{"formula": "YSc4N5", "sg": "I4/m", "xc": "PBE", "formation energy from the elements [eV/atom]": -1.84}
{"formula": "ordered Mg0.5Zn0.5Se", "sg": "P3m1, No. 156", "case": "(11-20) surface plane, 6.1 Å film", "xc": "PBE", "VBM depth below vacuum [eV]": 5.99}